DFT results

PBEsol run on TiSi2 (titanium disilicide) in Fddd, orthorhombic, vacancy-mediated Ti self-diffusion jump, jump length 3.19 Å, fractional displacement (0.25, 0.25, -0.25), axes set so that a < b < c (remark: not checked against measurements) finished: migration energy E_m = 3.85 eV
r²SCAN run on Al (aluminum) in Fm-3m, cubic, impurity-diffusion jump of one indium atom into a neighboring aluminum vacancy, d = 2.83 Å, Δ(x, y, z) = (0, 0.5, 0.5) in fractional coordinates (remark: not checked against measurements) finished: migration energy E_m = 0.37 eV
PBEsol run on Al3Lu in Pm-3m, cubic, vacancy-mediated Al self-diffusion jump, d = 2.94 Å, Δ(x, y, z) = (0.5, 0, 0.5) in fractional coordinates (remark: not checked against measurements) finished: migration energy E_m = 0.91 eV
r²SCAN run on Mo5Si3 (pentamolybdenum trisilicide) in I4/mcm, tetragonal, vacancy-mediated Si self-diffusion jump, 2.45 Å hop between equivalent Si 4a sites, jump vector (0, 0, -0.5) in fractional coordinates (remark: not checked against measurements) finished: migration energy E_m = 0.98 eV
r²SCAN run on W (tungsten) in Im-3m, cubic, impurity-diffusion jump of one silicon atom into a neighboring tungsten vacancy, d = 2.74 Å, Δ(x, y, z) = (0.5, 0.5, 0.5) in fractional coordinates (remark: not checked against measurements) finished: migration energy E_m = 0.36 eV
RPBE run on Ru (ruthenium metal) in P63/mmc, hexagonal, impurity-diffusion jump of one molybdenum atom into a neighboring ruthenium vacancy, d = 2.7 Å, Δ(x, y, z) = (1, 1, 0) in fractional coordinates (remark: not checked against measurements) finished: migration energy E_m = 1.79 eV
RPBE run on ZrAl in Cmcm, jump of one host Al atom into a neighboring Al vacancy, 4.28 Å jump with fractional vector 1, -0.14, 0.5 (remark: not checked against measurements; not relaxed in its magnetic state; may depend on the cell's size; another atom leaves its site on the way) finished: migration energy E_m = 4.43 eV
PBEsol run on ZrSi2 (zirconium disilicide) in Cmcm, orthorhombic, vacancy-mediated Si self-diffusion jump, 3.47 Å hop, Δr = (0, 0.2, -0.5) in fractional coordinates, Si 4c site (NN Si, 2.39 Å) → Si 4c site (NN Si, 2.60 Å) (remark: not checked against measurements) finished: migration energy E_m = 1.26 eV, energy barrier for the reverse jump = 1.69 eV